| formula | system | method | remark | result |
|---|---|---|---|---|
| reaction AlH3(N(CH3)3)* → AlH2(N(CH3)3)* + H* on Al/Sc-terminated Al3Sc(111) precovered with 10.3 Sc per nm² | slab area 1.16 × 10⁻¹⁴ cm² per cell | rev-vdW-DF2 | the saddle has no imaginary mode on a rigid slab | stretched Al-H bond length in the TS geometry (bond breaking) 2.04 Å; Q_ads^TS (Bader, net) -1.70 e; change in forward activation energy on including zero-point energy -0.04 eV |
| reaction AlH(CH3)2F* + RuF4* → Al(CH3)2F* + RuHF4* on the Al-terminated RuAl(100) surface | - | rev-vdW-DF2 | the barrier may be too low, as DFT didn't follow the whole path; a much lower path may exist | stretched Al-H bond length in the TS geometry (bond breaking) 1.70 Å; forming H-Ru bond distance at the TS 2.21 Å; magnitude of the TS imaginary frequency with the slab atoms held fixed 67 cm^-1; Q_ads^TS (Bader, net) -3.58 e; change in forward activation energy on including zero-point energy -0.04 eV |
| AlH3F(ads) → AlH2F(ads) + H(ads) on the Ru(0001) surface | - | rev-vdW-DF2 | - | stretched Al-H bond length in the TS geometry (bond breaking) 2.49 Å; magnitude of the TS imaginary frequency with the slab atoms held fixed 415 cm^-1; Q_ads^TS (Bader, net) 0.35 e; change in forward activation energy on including zero-point energy -0.06 eV |
| AlHCl(ads) → AlCl(ads) + H(ads) on the Rh(111) surface | - | rev-vdW-DF2 | - | stretched Al-H bond length in the TS geometry (bond breaking) 2.38 Å; magnitude of the TS imaginary frequency with the slab atoms held fixed 307 cm^-1; Q_ads^TS (Bader, net) 1.07 e; change in forward activation energy on including zero-point energy -0.03 eV |
| reaction AlH(N(CH3)2)2* → Al(N(CH3)2)2* + H* on Al/Rh-terminated RhAl(110) | - | rev-vdW-DF2 | - | stretched Al-H bond length in the TS geometry (bond breaking) 2.58 Å; magnitude of the TS imaginary frequency with the slab atoms held fixed 354 cm^-1; Q_ads^TS (Bader, net) 0.23 e; change in forward activation energy on including zero-point energy -0.09 eV |
| Cu* + AlH(CH3)2Cl* → CuH* + Al(CH3)2Cl* on Al-terminated θ-CuAl2(001) | - | rev-vdW-DF2 | - | stretched Al-H bond length in the TS geometry (bond breaking) 2.93 Å; forming H-Cu bond distance at the TS 2.28 Å; magnitude of the TS imaginary frequency with the slab atoms held fixed 489 cm^-1; Q_ads^TS (Bader, net) -2.00 e; change in forward activation energy on including zero-point energy -0.06 eV |
| reaction AlH2(N(CH3)2)* → AlH(N(CH3)2)* + H* on Al-terminated γ-TiAl(110) | - | rev-vdW-DF2 | the saddle is mainly another motion than the bond's breaking | stretched Al-H bond length in the TS geometry (bond breaking) 1.92 Å; magnitude of the TS imaginary frequency with the slab atoms held fixed 234 cm^-1; Q_ads^TS (Bader, net) -1.29 e; change in forward activation energy on including zero-point energy -0.02 eV |